DFT results

freestanding HfO2 membrane with (100) faces and 6 cation layers, derived from the polar oIII polymorph (Pca2_1), polar axis c, 1×2 cell, bare, doped with 1 Y for Hf and 1 interstitial H per 51 Å² cell, dopants in the middle layers by one-shot HSE06 on r²SCAN+rVV10 orbitals and geometries (remark: not checked against measurements; the doped film is only metastable) → solution energy, taking up bixbyite Y2O3 and H2O and giving off monoclinic HfO2 0.345 eV per Y